First-principles data

Compound; Symmetry; Functional; Result
(211) pyrochlore Ta₂Hg₂O₇ surface; -; r²SCAN; surface energy γ 1.31 J m⁻²
ZnBeS2; Pmc21; r²SCAN; "volumetric mass density 3.39 g/cm3; energy above the convex hull of competing phases 45 meV per atom; cohesive energy (E_coh) 3.85 eV atom⁻¹"
CoFe₆Ge; P4/mmm; r²SCAN; net magnetization 2.22 μB/atom
MoBSe₃; P3̄m1; rev-vdW-DF2; ΔHf -0.47 eV atom⁻¹